Calculations on the (11-20) surface of AuInSb [P3m1] (10.1 Å film) with r2SCAN+SOC yield a WF of 4.53 eV.
Calculations on the (10-10) surface of FeCo4Pt [P6/mmm] (6.9 Å film) with DFT-HSE06 yield a WF of 4.18 eV.
Calculations on a (0001) slab of copper nickel germanide Cu2Ni3Ge2 [R-3m, #166] (12.3 Å slab) with HSE12s yield a WF of 4.06 eV.
Calculations on intermetallic V3Ru2Fe2 (0001) [R-3m, #166] (11.8 Å slab) with DFT-PBEsol (remark: doubtful) yield a WF of 4.45 eV.
With DFT-HSE06, we obtain for the (110) surface of AuSnBi [F-43m] (7.2 Å film) (remark: doubtful: the k-mesh, or the interpolation on it, may be too coarse) a WF of 4.17 eV.
With r2SCAN+rVV10, we obtain for a (11-20) slab of platinum silver boride Pt2AgB [R3m, #160] (9.1 Å slab) a WF of 4.92 eV.
Calculations on intermetallic Mn2CoZn (110) [P4mm, #99] (8.0 Å slab) with DFT-HSE06 (remark: doubtful) yield a WF of 4.66 eV.
Calculations on a (10-10) slab of lanthanum silver antimonide LaAg3Sb2 [P-3m1, #164] (12.0 Å slab) with DFT-PBEsol (remark: doubtful) yield a WF of 4.24 eV.
Calculations on the (100) surface of FeCoPtNi [I-4m2] (3.7 Å film) with r2SCAN+rVV10 yield a WF of 4.69 eV.
Calculations on a (100) slab of hafnium zirconium nitride Hf2ZrN [Cmmm, #65] (7.2 Å slab) with DFT-r2SCAN yield a WF of 4.00 eV.
Calculations on intermetallic TiPdIn (10-10) [P6_3/mmc, #194] (16.0 Å slab) with DFT-PBEsol yield a WF of 4.84 eV.
With v2-sregTM, we obtain for the (100) surface of BaPtIn3 [I4mm] (4.8 Å film) a WF of 3.27 eV.
With BEEF-vdW, we obtain for the (010) surface of Pt6Ge3Si [Amm2] (5.2 Å film) a WF of 5.24 eV.
Calculations on intermetallic CaLa2Zn (110) [P4mm, #99] (7.7 Å slab) with rev-vdW-DF2 yield a WF of 2.92 eV.
With r2SCAN+SOC, we obtain for a (11-20) slab of hafnium indium nitride Hf2InN [R3m, #160] (9.6 Å slab) a WF of 3.47 eV.
Calculations on intermetallic Zr4CoAg (101) [P4/mcc, #124] (6.2 Å slab) with HISS yield a WF of 3.37 eV.
With HISS, we obtain for Hf4AlC2Se (11-20) [P-6m2, #187] (8.3 Å slab) a WF of 3.44 eV.
Calculations on Rb2RuCl4Br2 (100) [I4/mmm, #139] (14.2 Å slab) with DFT-PBEsol yield a WF of 5.81 eV.
Calculations on a (110) film of RuPtP (about 8 Å thick, with Au for the outermost Pt) with v2-sregTM yield a WF of 4.69 eV.
With DFT-HSE06, we obtain for a (100) slab of ruthenium palladium nickel germanide RuPd2NiGe2 [P4_2/nmc, #137] (3.7 Å slab) a WF of 4.71 eV.
Calculations on intermetallic BaAuSn (11-20) [P6_3/mmc, #194] (4.7 Å slab) with DFT-HSE06 yield a WF of 3.58 eV.
With DFT-r2SCAN, we obtain for a (100)-oriented film of intermetallic BaSrAu4 (~7 Å slab cut parallel to the {11-20} planes of the hexagonal parent structure) a WF of 3.17 eV.
Calculations on intermetallic Nb2CrMn (110) [Fm-3m, #225] (4.3 Å slab) with MGGAC yield a WF of 4.50 eV.
With OFR2, we obtain for intermetallic CaZr4Zn5 (101) [P4/mmm, #123] (9.9 Å slab) a WF of 3.66 eV.